First-principles data

V_O plus 2 N replacing 2 neighboring O, near the a-Al2O3/a-InGa3Zn2O8 heterointerface (a-Al2O3 side of interface 1, d = 0.7 Å) was studied in hybrid DFT (HSE06) (remark: one site in one model; this method missed its lab check), where its isotropic hyperfine coupling constant A_iso of the 14N nucleus with the most spin density, charge state +3 equals 25.9 MHz. Within hybrid DFT (HSE06), an O vacancy with 2 N in place of 2 O beside it near the interface of amorphous SiO2 on amorphous InGaZnO4 (model 2) (1.3 Å into the amorphous InGaZnO4 from interface 2) (remark: one site in one model; this method missed its lab check) is found to have an isotropic hyperfine coupling constant A_iso of the 14N nucleus with the most spin density, charge state +2 of 16.8 MHz. the N_O-H complex near the amorphous Al2O3/bixbyite In2O3(001) interface (distance to interface 1: 2.5 Å, bixbyite In2O3 side) was studied in hybrid DFT (HSE06) (remark: one site in one model; the passivant doesn't stay bonded at the defect; this method missed its lab check), where its isotropic hyperfine coupling constant A_iso of the 14N nucleus with the most spin density, charge state +4 equals 21.1 MHz. Within hybrid DFT (HSE06), V_O plus 2 N replacing 2 neighboring O, near the a-HfO2/a-In2O3 heterointerface (a-HfO2 side of interface 1, d = 2.0 Å) (remark: one site in one model; this method missed its lab check) is found to have an isotropic hyperfine coupling constant A_iso of the 14N nucleus with the most spin density, charge state +3 of 29.4 MHz. a V_O + NH complex near the a-Al2O3/a-InGaZnO4 interface (a-Al2O3 side of interface 2, d = 0.4 Å) was studied in hybrid DFT (HSE06) (remark: one site in one model; the passivant doesn't stay bonded at the defect; this method missed its lab check), where its isotropic hyperfine coupling constant A_iso of the 14N nucleus with the most spin density, charge state +3 equals 32.9 MHz. N-decorated O vacancy near the interface of amorphous HfO2 on amorphous InGa3Zn2O8 (a-HfO2 side of interface 1, d = 2.0 Å) was studied in hybrid DFT (HSE06) (remark: one site in one model; this method missed its lab check), where its isotropic hyperfine coupling constant A_iso of the 14N nucleus with the most spin density, charge state 0 equals 30.3 MHz. Within hybrid DFT (HSE06), N-decorated O vacancy near the interface of amorphous HfO2 on amorphous InGaZn4O7 (a-HfO2 side of interface 1, d = 1.0 Å) (remark: one site in one model; this method missed its lab check) is found to have an isotropic hyperfine coupling constant A_iso of the 14N nucleus with the most spin density, charge state +3 of 16.6 MHz. Within hybrid DFT (HSE06), N-decorated O vacancy near the interface of amorphous HfO2 on amorphous In3GaZn2O8 (a-In3GaZn2O8 side of interface 1, d = 0.5 Å) (remark: one site in one model; this method missed its lab check) is found to have an isotropic hyperfine coupling constant A_iso of the 14N nucleus with the most spin density, charge state +2 of 22.7 MHz.